DFT results

[DFT (r2SCAN)] LiRaFeF6 (space group P312, trigonal): largest on-site spin moment = 4.168 Bohr magnetons
[DFT (LDA)] K2PbZrSe4 (space group P2/m), Ag substituting for K (site 1 of 2), 1 in 8 (remark: doubtful: it includes the strain energy of another functional's geometry): substitution energy = 3.18 eV
[DFT-PBEsol] La2Pt3InGa4 (space group C222, orthorhombic), Pb incorporated on the Ga sublattice (site 1 of 3), on 1 of 12 sublattice sites: substitution energy = 1.22 eV
[DFT (r2SCAN)] Ca2Zn7Ga (space group P-4m2, tetragonal), Au incorporated on the Zn sublattice (site 2 of 5), 14.3% Au doping: mean distance between the dopant and its 4 nearest neighbours = 2.573 Å, relative change in volume per atom = 1.482 %
[DFT-PBEsol] MnPt3Ni8 (space group P2/m, monoclinic), neutral missing Pt atom (next to 12 Ni), 24-atom cell, chemical potentials of the pure elements: ΔE_f = 2.34 eV
[hybrid DFT (HSE06)] ordered KTa0.5Nb0.5O3 (space group Fm-3m, cubic): ΔH_f = -2.70 eV/atom
[hybrid DFT (HSE06)] VNi (space group P4/mmm, tetragonal), (110)-oriented surface, 7.0 Å slab: calculated E_gap = 0.00 eV
[hybrid DFT (HSE06)] Mn2Rh6B (space group Fm-3m, cubic), (111)-oriented surface, 4.5 Å slab: calculated E_gap = 0.00 eV